Calculated properties

PET-OMat-S+D3(BJ) (machine-learned potential) predicts that GaAlPSb (Pmm2) (-1% equibiaxial strain in (010)) has a lowest zone-center optical phonon frequency (negative if imaginary) of 67.65 cm-1.
MACE-MPA-0 (machine-learned potential) gives InBNAs (P3m1) a lowest zone-center optical phonon frequency (negative if imaginary) of 78.04 cm-1.
PET-OMat-S (machine-learned potential) predicts that CaF2-type nickel disilicide (+2.4% [001] uniaxial strain) has a lowest zone-center optical phonon frequency (negative if imaginary) of 269.8 cm-1.
SevenNet-l3i5 (machine-learned potential) gives TlScSSe (R3m) a lowest zone-center optical phonon frequency (negative if imaginary) of 40.56 cm-1.
WC predicts that SrBaF₄ (P4/mmm) has a lowest zone-center optical phonon frequency (negative if imaginary) of 109.1 cm-1.
MACE-MPA-0 (machine-learned potential) gives Y2SbTe2S (P-3m1) a lowest zone-center optical phonon frequency (negative if imaginary) of -26.51 cm-1.
PET-MAD-S 1.6 (machine-learned potential) gives TiTaCN (Cm) a lowest zone-center optical phonon frequency (negative if imaginary) of 100.5 cm-1.
MACE-MPA-0 (machine-learned potential) predicts that perovskite YGaO3 (Pnma) has a lowest zone-center optical phonon frequency (negative if imaginary) of 103.3 cm-1.
PET-MAD-S 1.6 (machine-learned potential) predicts that AuInSn₃ (Cc) has a lowest zone-center optical phonon frequency (negative if imaginary) of 35.89 cm-1.
MACE-MPA-0 (machine-learned potential) gives SrCaPb2Se6 (I-42m) a lowest zone-center optical phonon frequency (negative if imaginary) of -105.0 cm-1.
PET-OMat-S (machine-learned potential) gives MoOS (F4̄3m) (+5.4% [001]/[110] shear strain) a lowest zone-center optical phonon frequency (negative if imaginary) of 289.6 cm-1.
EAM (force field) gives Fe₇Pt₄Ni₃ (Pm) a lowest zone-center optical phonon frequency (negative if imaginary) of 73.24 cm-1.
PET-MAD-S 1.6+D3(BJ) (machine-learned potential) predicts that a sheet of MoWS₄ (biaxial strain ε_∥ = +6%) has a lowest zone-center optical phonon frequency (negative if imaginary) of 130.6 cm-1.
SevenNet-0 (machine-learned potential) gives hcp copper a lowest zone-center optical phonon frequency (negative if imaginary) of 102.0 cm-1.
PET-OMat-S (machine-learned potential) gives Zr₄Nb₂C₃N₃ (P3m1) a lowest zone-center optical phonon frequency (negative if imaginary) of 84.84 cm-1.
SevenNet-0 (machine-learned potential) predicts that BaSnZr₂O₆ (Pmm2) has a lowest zone-center optical phonon frequency (negative if imaginary) of 58.05 cm-1.
PBE+D3(BJ) gives Hf₂ZrSSe₅ (P3m1) a lowest zone-center optical phonon frequency (negative if imaginary) of 20.29 cm-1.
PET-MAD-S 1.6 (machine-learned potential) gives In₂PAs (C2) a lowest zone-center optical phonon frequency (negative if imaginary) of 54.43 cm-1.
rVV10 gives ReNa₂Cl₆ (R3̄) (fixed ReAg₂Cl₆ cell) a lowest zone-center optical phonon frequency (negative if imaginary) of 56.98 cm-1.
EAM (force field) gives PdNi₃ (P4/mmm) a lowest zone-center optical phonon frequency (negative if imaginary) of 113.2 cm-1.
Tersoff (force field) gives Ge₃Si₅ (Pmm2) (+2% equibiaxial strain in (001)) a lowest zone-center optical phonon frequency (negative if imaginary) of 116.4 cm-1.
MACE-MPA-0 (machine-learned potential) predicts that InAlN₂ (Pmn2₁) has a lowest zone-center optical phonon frequency (negative if imaginary) of 95.48 cm-1.
PBE+D3(BJ) predicts that cubic diamond (carbon) (+2% equibiaxial strain in (001)) has a lowest zone-center optical phonon frequency (negative if imaginary) of 1254 cm-1.
DFT-r2SCAN predicts that YSc₂N₃ (Immm) (+0.5% [100] uniaxial strain) has a lowest zone-center optical phonon frequency (negative if imaginary) of 151.3 cm-1.
PET-MAD-S 1.6 (machine-learned potential) predicts that α-dilithium oxide (+2% equibiaxial strain in (111), other strain components zero) has a lowest zone-center optical phonon frequency (negative if imaginary) of 419.1 cm-1.
DFT-PBEsol gives antifluorite dimagnesium plumbide (-1% [110] uniaxial strain) a lowest zone-center optical phonon frequency (negative if imaginary) of 172.0 cm-1.
DFT-PBE gives rutile tin(IV) oxide (P4₂/mnm) (-1% equibiaxial strain in (001)) a lowest zone-center optical phonon frequency (negative if imaginary) of 102.1 cm-1.
MACE-MPA-0 (machine-learned potential) gives KLi₂PS₄ (I4̄2m) a lowest zone-center optical phonon frequency (negative if imaginary) of 77.30 cm-1.
PET-OMat-S (machine-learned potential) gives WCoNi₂Si₈ (P4mm) a lowest zone-center optical phonon frequency (negative if imaginary) of 94.44 cm-1.
bond-order (force field) predicts that Cd₃Se₂Te (P3m1) (+2% equibiaxial strain in (0001)) has a lowest zone-center optical phonon frequency (negative if imaginary) of 47.15 cm-1.
DFT-PBE predicts that CdAl2HfO6 (P-3m1) (+3% biaxial strain in the (0001) plane, other dimensions held) has a lowest zone-center optical phonon frequency (negative if imaginary) of 70.29 cm-1 and a mean electronic dielectric constant ε_∞ of 4.325.
DFT-PBEsol gives iridium (Fd3̄m) a lowest zone-center optical phonon frequency (negative if imaginary) of -131.9 cm-1.